Simulation summary

crystal	symmetry	system	method	remark	result
NiCl_ad on the NiAl(110) facet terminated by both Al and Ni and already bearing CH3 at a surface density of 7.5 nm⁻²	-	cell cross-section 0.94 nm^2	optB88-vdW//rev-vdW-DF2	the same calculation in rev-vdW-DF2 missed its lab check on clean surfaces; the layer rearranges into a lower form than its reference; an adsorbed state may be short-lived	ΔEf (vs. Ni(s), HCl(g), H2(g)) -0.57 eV; adsorption energy difference from the bare surface (positive if weaker) 0.02 eV
monoclinic zirconium oxide	-	Sr-Ti pair (Sr_Zr–Ti_Zr), ground-state structure at each charge state q	DD-r2SCAN	not checked against measurements	lowest principal elastic dipole moment at charge -2 and EF = Ev (positive sign: defect expands the lattice) 5.4 eV; middle principal elastic dipole moment at charge -2, Fermi level at VBM (sign convention: positive expands the crystal) 10.7 eV; largest principal value of the elastic dipole tensor in charge state -2 with the Fermi level at the VBM (positive for lattice expansion) 24.6 eV
gas-phase protolysis ScCp2Cl + N2H4 → Sc(NH2NH)CpCl + CpH	-	-	r2SCAN-D4//ωB97X-D3(BJ)	the same calculation in ωB97M-V missed its lab check on activation energies; the saddle lies below the separated products	H(TS) − H(separated reactants) at 298 K on the singlet (S = 0) surface 23.0 kJ/mol
Al(CH3)3* → Al(CH3)2* + CH3* on Al/Rh-terminated RhAl(110) with 15.8 Rh/nm² preadsorbed	-	cell cross-section 1.01 nm^2	harmonic transition-state theory on r2SCAN+rVV10//rev-vdW-DF2	the same calculation in rev-vdW-DF2 missed its lab check on clean surfaces' barriers; a bond is so stretched that an adsorbate may be little more than its pieces; an adsorbed state may be short-lived; it may split as it lands; only an estimate, as no saddle converged; further bonds break past the saddle	log10 k_fwd (s⁻¹) at 200 °C 11.1; log10 k_fwd (s⁻¹) at 300 °C 11.4; log10 k_fwd (s⁻¹) at 400 °C 11.6
Si(111), with one OH on each top Si atom	-	ordered monolayer of the silanetriol C10H7F17O3Si (O-H* + R-Si(OH)3 → O-Si(OH)2R* + H2O, R = 1H,1H,2H,2H-perfluorodecyl), packing density 2.23 molecules/nm², 2 per supercell	rev-vdW-DF2	this kind of calculation missed its lab check; such tilts were far too large; the silanes aren't cross-linked	average tail tilt angle from the surface normal 54.5 °
dangling-bond center P2O≡In• near the interface between HfO2 and an In-terminated InP(001) substrate	-	0.9 Å into the InP from interface 2, the lower cation-terminated (001) face of InP against HfO2, total charge 0, reaction: In-H → bare In + H in a nearby bond	r2SCAN + harmonic transition-state theory	one path at one site in one model; the bonds that change differ from those named; the products have a lower arrangement; only H's modes are counted; no tunnelling; not checked against measurements	kr,H/kr,D at 125 °C 2.4; kr,H/kr,D at 400 °C 1.8
insertion reaction SiCl(CH3)3 + SiHCl → CH3Si(CH3)2SiHCl2 in the gas phase	-	-	transition-state theory with Eckart tunneling on ωB97M-V//ωB97X-D3(BJ)	this method missed its lab check on rates; may be far slower at low pressure	log10 k_HPL at 100 °C (k in cm³/molecule/s) -17.8; log10 k_HPL at 200 °C (k in cm³/molecule/s) -17.2; log10 k_HPL at 300 °C (k in cm³/molecule/s) -16.7; log10 k_HPL at 400 °C (k in cm³/molecule/s) -16.4
reaction ZrCp2Cl* → ZrCp2* + Cl* on Si-terminated ZrSi2(021) (axes c < a < b)	-	-	RPBE//rev-vdW-DF2	-	Ea from the adsorbed reactant 0.81 eV
a shorted capacitor of polar (Pca21) ZrO2 (001) between Mo(110) electrodes	-	8 cation planes thick, bcc Mo strained to fit the film, abrupt single-domain model, polarization counted from cubic fluorite, with 1/2 O added for each outermost cation at its top interface, polarized toward the top interface	TASK on r2SCAN+rVV10 geometries	not checked against measurements	ΔΦBn (top interface, vs. stoichiometric interface) -0.01 eV
O monomer on bare InP(110)	-	-	DFT-PBEsol	not checked against measurements	E_ads (vs. isolated atom, negative = bound) -5.166 eV
zinc(II) oxide	-	Se atom occupying an O lattice site, spin magnetic moments of 0 and 1 μB in charge states +2 and +1, respectively	hybrid DFT (HSE06)	-	charge-state transition level (+/2+) referenced to the VBM 0.29 eV; charge-state transition level (+/2+) under the CBM 2.26 eV
amorphous In-Ga-Zn oxide (In:Ga:Zn = 3:1:1)	-	Zn atom (bonded to 3 O; to 4 O without the defect; 1.79 Å from the defect) at an O vacancy (charge 0; the missing O was bonded to 2 In and 2 Zn; nearest metals Zn at 1.6 Å, Zn at 1.8 Å, In at 1.8 Å, In at 2.5 Å and Zn at 3.7 Å)	DFT (r2SCAN)	not checked against measurements; a learned potential made the glass; with the core hole its sign may differ	initial-state Zn 1s binding energy relative to the average for zinc in the defect-free film 0.77 eV; Zn 1s binding energy shift without final-state effects, relative to the same atom in the absence of the defect 0.91 eV
RuF5 on Al-terminated RuAl(100) with 22.3 Ru atoms per nm² preadsorbed	-	cell cross-section 1.07 nm^2	optB88-vdW//rev-vdW-DF2	the same calculation in rev-vdW-DF2 missed its lab check on clean surfaces; the layer rearranges into a lower form than its reference; an adsorbed state may be short-lived; it may split as it lands; the layer has a lower arrangement that the search missed; the layer is metastable	chemisorption or physisorption energy (negative if bound) -6.23 eV; adsorption energy difference from the bare surface (positive if weaker) 2.97 eV
shorted wurtzite-Al0.67Sc0.33N (0001) capacitor with Mo(110) as the lower and Al(111) as the upper electrode	-	8 cation planes thick, ordered alloy with zigzag chains of the rarer cation, bcc Mo and fcc Al strained to fit the film, abrupt single-domain model, polarized toward the top interface	TASK on r2SCAN+rVV10 geometries	the same calculation in HSE06 missed its lab check	electron injection barrier at the electrode from which the polarization points away 1.35 eV; electron SBH at the interface on the head side of the polarization vector 1.49 eV; p-type Schottky barrier with polarisation pointing away from the interface 2.59 eV; hole SBH at the interface on the head side of the polarization vector 2.45 eV
m-hafnium dioxide	-	Sn-Ta pair (Sn_Hf–Ta_Hf), spin magnetic moments of 1 and 0 μB in charge states 0 and -1, respectively	DD-r2SCAN	one charge is never the lowest (negative U); such values missed their lab check	energy released on relaxing charge state 0 from the equilibrium geometry of charge state -1 to its own 1.19 eV; S (q = 0, from the q = -1 geometry) 25; effective vibrational energy ħΩ of the charge 0 state along the 0/-1 configuration coordinate 41 meV; energy released on relaxing charge state -1 from the equilibrium geometry of charge state 0 to its own 1.08 eV; S (q = -1, from the q = 0 geometry) 22; effective vibrational energy ħΩ of the charge -1 state along the 0/-1 configuration coordinate 43 meV
clean iridium (111) surface	-	ordered monolayer of the sulfonic acid C4H10O3S (R-SO3H → RSO3* + ½ H2, R = butyl), packing density 5.24 molecules/nm², 1 per supercell	optB88-vdW on rev-vdW-DF2 geometries	not checked against measurements; a thicker slab probably binds a little more strongly	energy of reaction per attached molecule starting from the unfunctionalised substrate and the gas (negative if downhill) -1.26 eV
theta-aluminium oxide	-	Mg atom occupying an Al lattice site, charge +1, spin 1, on the Al site with 6 O at a mean 1.93 Å, about Cs symmetry, nucleus: O with 2 Al at 1.73 Å and 1 Mg at 1.94 Å, 2.82 Å from the atom with the most spin	DD-PBE0 on HSE06 geometries	-	isotropic part of the ¹⁷O hyperfine tensor -4.48 MHz; anisotropic part b of the ¹⁷O hyperfine interaction (A∥ = a_iso + 2b) -2.61 MHz; ¹⁷O quadrupolar coupling constant CQ 3.22 MHz; net unpaired spin inside the atomic Voronoi polyhedron 0.039 electrons
bilayer of GaSe-type Ga2SSe (Se-Ga-Ga-S from the bottom) on ZrS2 midway between AbC AccA and AbC BaaB stacking	-	stacking listed bottom to top, anions in uppercase, layers strained to a common in-plane lattice constant	DFT (LDA)	not checked against measurements	energy relative to AbC AccA stacking 24.03 meV per unit cell; distance from the top atomic plane of the lower layer to the bottom atomic plane of the upper layer 3.065 angstrom; electrostatic potential of the top vacuum region relative to the bottom one -92.9 mV
amorphous form of InGaZnO4	-	O atom (bonded to 1 In, 1 Ga and 2 Zn; 3.38 Å from the defect) at an O vacancy with one H 2.4 Å away (charge -1; as H on metal; the missing O was bonded to 3 In and 1 Ga; the metals nearest to the vacant site are Ga at 1.4 Å, In at 1.9 Å, In at 2.1 Å, In at 2.5 Å and Ga at 3.4 Å)	LAK on r2SCAN geometries	such values missed their lab check; a learned potential made the glass; it may ionize in a larger cell; metals trap two of the electrons, and in HSE06 such forms are almost never as stable as charge +1	C_Q(¹⁷O) 2.65 MHz
HfO2 on GaN(0001)	-	O vacancy (charge +2; 2.5 Å into the amorphous HfO2 from the interface at the Ga face (0001) of GaN; nearest its centre are O at 2.1 Å, O at 2.1 Å and O at 2.3 Å) in a stack	PBEsol on HSE06 geometries	atoms' shifts narrowly missed their lab check; one small model of the interface	defect-induced O 1s core-level binding energy shift (initial-state approximation, single atom at 2.6 Å from the defect centre, lower-valued of 2 groups there) 0.29 eV; initial-state contribution to the defect-induced O 1s binding-energy shift ΔEB of an individual atom 2.6 Å from the defect center (algebraically higher of 2 distinct shifts at that distance) 0.41 eV; defect-induced O 1s BE shift in the initial-state approximation (one atom, 2.7 Å from the defect center) 0.37 eV; defect-induced O 1s BE shift in the initial-state approximation (one atom, 3.0 Å from the defect center) 0.47 eV; defect-induced Hf 4f BE shift in the initial-state approximation (one atom, 3.0 Å from the defect center) 0.18 eV; defect-induced Hf 4f BE shift in the initial-state approximation (one atom, 3.3 Å from the defect center) 0.21 eV
zinc-blende GaAs	F-43m	interstitial Fe, charge +1, spin 3/2, about C3v symmetry, nucleus: Fe with 4 Ga at 2.56 to 2.62 Å and 6 As at 2.78 to 2.89 Å, part of the defect and with the most spin	hybrid DFT (HSE06)	transition-metal guests' couplings missed their lab check; the orbital term is left out, and may be large	⁵⁷Fe hyperfine coupling constant A1 (principal values A1, A2, A3 in order of increasing magnitude) -10.9 MHz; ⁵⁷Fe hyperfine principal value of intermediate magnitude -18.3 MHz; principal ⁵⁷Fe hyperfine coupling constant of largest magnitude -18.3 MHz; core-polarization contribution to the ⁵⁷Fe isotropic hyperfine coupling constant -31.0 MHz
α-cristobalite SiO2(101) with 4.9 single silanols per nm²	-	gain peak (mostly the antisymmetric deformation of CH3 bonded to Hf) in the infrared difference spectrum (after less before, reacting groups only, field normal to the surface, 20 cm-1 line width) of the step O-H* + HfCp2Me2 → O-Hf(C5H5)2Me* + CH4, 1.6 nm² cell	r2SCAN+rVV10	not checked against measurements; the product may have lower forms	height-matched single-line IR intensity gained per simulation cell 3.0 km/mol
ruthenium monosilicide	#221	Fe diffusing by the vacancy mechanism, on the Si sublattice, in a pair with one Si vacancy	DFT (r2SCAN)	this method missed its lab check	diffusion activation energy at constant vacancy concentration 3.31 eV
Zn-substituted rocksalt CaO (8 Zn_Ca per 16-f.u. cell)	-	one special quasirandom structure, stress-free, space group P1, pseudo-cubic axes ordered a ≤ b ≤ c	PBEsol on r2SCAN+rVV10 geometries	not checked against measurements	⟨Z*aa⟩ of O -2.35 e; average O Born charge Z* parallel to b -2.32 e; site-averaged BEC of O along c -2.31 e